Computed values

According to r²SCAN, Sc2Co2In (space group Immm) has a mean Bader basin volume (Sc) of 11.6 Å³, a mean Bader basin volume (Co) of 19.6 Å³ and a mean Bader basin volume (In) of 23.2 Å³. According to r²SCAN, CoNi2 (space group I41/amd) has a mean Bader basin volume (Co) of 10.3 Å³ and a mean Bader basin volume (Ni) of 10.7 Å³. At the r²SCAN level, LiCs₂H₃ (space group Cmcm, #63) shows a mean Bader basin volume (Cs) of 41.2 Å³, a mean Bader basin volume (Li) of 4.1 Å³ and a mean Bader basin volume (H) of 19.1 Å³. At the r²SCAN+rVV10 level, In₂CaBa₂P₄ (space group C2/m, #12) shows a mean Bader basin volume (Ba) of 27.9 Å³, a mean Bader basin volume (Ca) of 13.9 Å³, a mean Bader basin volume (In) of 20.2 Å³ and a mean Bader basin volume (P) of 32.7 Å³.